Computed values

compound; space group; case; functional; remark; result
Hf2S; P63/mmc, #194; face: (0 0 1); DFT (r2SCAN); -; area fraction of {0001} facets in the Wulff shape 23 %
CaNa2O4; I-42d, #122; -; DFT (r2SCAN); -; "energy gain on self-trapping of an excess electron 1.85 eV; separation between the self-trapped electron level and the bottom of the conduction band 3.29 eV"
Ba4Mg(CN2)4F2; P21/c; -; DFT (r2SCAN); -; "modulus of rigidity (G) 26 GPa; Young's modulus E 68 GPa"
H7Si2Sr2; P-3, #147; -; DFT (r2SCAN); -; "calculated density 2.25 g/cm3; energy relative to competing phases 126 meV atom⁻¹; E_coh per atom 2.91 eV atom⁻¹"
BeMo2O4; Pnma, #62; -; r²SCAN+U; -; heat of formation -2.25 eV atom⁻¹
GeLi2S4Sn; Cm, #8; -; DFT (r2SCAN); -; heat of formation -0.88 eV atom⁻¹
SmAlO3; R-3c; -; hybrid DFT (HSE06); 4f levels left out; calculated minimum vertical gap between the valence and conduction bands 6.24 eV
zincblende AsGa; -; -; hybrid DFT (HSE06); -; minimum anti-site pair energy 2.72 eV
Co3O12Sc2Si3; Ia-3d, #230; -; r²SCAN+U; -; average volume per atom 10.4 Å³/atom
In6IrO12; R-3, #148; -; DFT (r2SCAN); -; "max. atomic moment 1.14 μB; μ_0M 0.00 T; min(E_non-FM) − E_FM -5 meV per magnetic atom"
Na2Se2Zr; P-3m1, #164; (01-13) facet; r²SCAN+rVV10; perhaps lowered by a distortion; surface energy per unit area 0.38 J m-2
Au7Ir3Zr5; Cm, #8; -; DFT (r2SCAN); -; "modulus of rigidity (G) 63 GPa; Young's modulus E 168 GPa"
CsP2Si3; Fdd2, #43; -; r²SCAN+rVV10; -; heat of formation -0.33 eV atom⁻¹
La3Tl; Pm-3m, #221; (110) facet; DFT (r2SCAN); on (110), next to La; "E_a(CH4(g) dissociative adsorption, r2SCAN) 0.60 eV; DFT-r2SCAN reaction barrier for CH4 dissociation from the adsorbed molecular precursor 0.80 eV; CH4 dissociation TS energy (r2SCAN) 0.60 eV; DFT-r2SCAN energy of side-by-side CH4 dissociation products -0.84 eV"
Ir4O18PbSr5; P1, #1; -; DFT (r2SCAN); -; calculated E_gap 0.80 eV
S2Sb2Te; R3m, #160; -; a fit to the RPA's screening (on r²SCAN's bands); -; inverse screening length 1.21 Å⁻¹
GaSiTe; P-3m1, #164; -; hybrid DFT (HSE06); -; calculated E_gap 1.29 eV
Heusler GaRu2Ta; Fm-3m, #225; -; r²SCAN+rVV10; -; "modulus of rigidity (G) 141 GPa; Young's modulus E 360 GPa"
PtScTe; P-3m1; -; DFT (r2SCAN); -; average volume per atom 27.1 Å³/atom
BaCrP; P4/nmm, #129; -; r²SCAN+rVV10; -; average volume per atom 27.9 Å³/atom
Al9C2Rb2ScSe12; P-4m2, #115; (110) facet; DFT (r2SCAN); -; surface energy per unit area 0.73 J m-2
CsBa2ReO6; P21/c; -; DFT (r2SCAN); -; bulk modulus B_0 56 GPa
LiY5Al3; P63/mcm; -; DFT (r2SCAN); the magnetic order is undecided; "max. atomic moment 0.07 μB; μ_0M 0.03 T; unsigned degree of spin polarisation at E_F 48 %; min(E_non-FM) − E_FM 1 meV per magnetic atom"
CdClHO; P-3m1, #164; -; HSE06+D3; -; "calculated minimum vertical gap between the valence and conduction bands 3.50 eV; calculated density 4.56 g/cm3"